Calculated properties

DFT-PBE gives the (11-20) Au3AgIn surface (space group P3m1) (9.2-Å-thick slab) a surface energy per unit area of 0.63 J/m².
DFT-PBE gives the (101) copper(II) oxide surface (space group P4_2/mmc) (10.1-Å-thick slab) (remark: doubtful: it includes the strain energy of another functional's geometry) a surface energy per unit area of 0.61 J/m².
DFT (r2SCAN) predicts that the (010) orthorhombic iron diselenide surface (8.7-Å-thick slab) (remark: doubtful) has a surface energy per unit area of 1.12 J/m².
DFT-PBE predicts that the (111) surface of Ni3Si (space group Pm-3m) (6.0 Å film) (remark: doubtful: it includes the strain energy of another functional's geometry) has a surface energy per unit area of 1.82 J/m².
SevenNet-0 (machine-learned potential) gives the (11-20) nickel germanide surface (space group R-3m) (7.0-Å-thick slab) a surface energy per unit area of 0.70 J/m².
DFT (LDA) predicts that the (0001) WRu3 surface (space group P6_3/mmc) (8.6-Å-thick slab) (remark: doubtful: it includes the strain energy of another functional's geometry) has a surface energy per unit area of 3.11 J/m².
DFT (LDA) predicts that the (10-10) germanium(IV) sulfide surface (space group P3_221) (11.5-Å-thick slab) has a surface energy per unit area of 0.07 J/m².
EAM (force field) predicts that the (11-20) CoCu surface (space group P-6m2) (6.2-Å-thick slab) has a surface energy per unit area of 1.97 J/m².
BLYP predicts that the (110) antifluorite lithium sulphide surface (4.0-Å-thick slab) (remark: doubtful: it includes the strain energy of another functional's geometry) has a surface energy per unit area of 0.39 J/m².
DFT-PBEsol gives the (100) SnCuO2 surface (space group P4/nmm) (7.7-Å-thick slab) a surface energy per unit area of 0.51 J/m².
RPBE gives the (100) surface of BaSrBi (space group Imm2) (10.3 Å film) (remark: doubtful: it includes the strain energy of another functional's geometry) a surface energy per unit area of 0.25 J/m².
DFT (LDA) predicts that the (11-20) Ti2Sn surface (space group P6_3/mmc) (4.7-Å-thick slab) (remark: doubtful: it includes the strain energy of another functional's geometry) has a surface energy per unit area of 1.56 J/m².
DFT-PBEsol gives the (11-20) Cr3TaCN3 surface (space group P3m1) (4.1-Å-thick slab) (remark: doubtful) a surface energy per unit area of 2.76 J/m².
DFT-PBEsol gives the (11-20) ZrTiN2 surface (space group R-3m) (9.3-Å-thick slab) a surface energy per unit area of 2.79 J/m².
DFT (r2SCAN) gives the (100) rutile tungsten dioxide surface (space group P4_2/mnm) (10.0-Å-thick slab) a surface energy per unit area of 1.80 J/m².
DFT (LDA) gives the (100) YVAl6 surface (space group I4mm) (4.0-Å-thick slab) (remark: doubtful: it includes the strain energy of another functional's geometry) a surface energy per unit area of 1.65 J/m².